Calculated properties

DFT (PBE) run on FeIrNi₂ (Pmm2, #25), at 6 gigapascals finished: spin polarisation near the Fermi level = -1.53 %, largest local spin magnetic moment μ_spin = 2.870 Bohr magnetons
PET-OMat-S (machine-learned potential) run on Ni₃NCl₃ (Pm-3m, #221) (remark: without LO-TO splitting) finished: maximum zone-center phonon frequency (no LO-TO splitting) = 316 cm^-1